First-principles data

DFT-HSE06 gives CrZr8Ge7O32 (I-4, #82) a volume of 10.4 Å³/atom.
DFT-r2SCAN predicts that Fe3Co3Si2 (Pmmm, #47) has an energy of formation of -0.32 eV/atom.
DFT-r2SCAN predicts that β-Mn3Al9Si has a bulk modulus of 117 GPa.
the study of doping limits (r2SCAN, against HSE06's band edges) gives LaYO2(O2) (Cm, #8) a p-type doping limit above the valence-band top of 0.22 eV.
DFT-r2SCAN gives MnGaSi (I4/mmm, #139) a density of 6.40 g/cm³, an energy above competing phases of 122 meV/atom, a cohesive energy of 3.69 eV/atom and a states at Fermi level of 0.42 per eV per atom.
DFT-r2SCAN predicts that antiperovskite Yb3SnO (Pm-3m) has a bulk modulus of 70 GPa.
DFT-r2SCAN predicts that the (312) surface of V6CoSi (Pm-3) (no spin) has a surface energy of 2.89 J/m2.
DFT-r2SCAN predicts that Sc3Mg3Pd2 (P4/mmm, #123) has an energy of formation of -0.47 eV/atom.
r2SCAN+U predicts that a (010) slab of Mn2V3O8 (Pca2_1, #29) (on: anion) has an adsorption energy of H on an anion of -0.82 eV.
DFT-PBEsol predicts that Sr2V5O9 (P4/mmm, #123) has a density of 5.63 g/cm³, an energy above competing phases of -28 meV/atom and a states at Fermi level of 0.28 per eV per atom.
r2SCAN with the RPA's correction gives a neutral carbon-site vacancy in rock-salt VC (Fm-3m, #225) an energy of a vacancy of the most electronegative element with the RPA's correction of -0.48 eV.
DFT-r2SCAN gives Sr2IrTaO6 (C2/m, #12) a net moment of 0.00 μB/atom.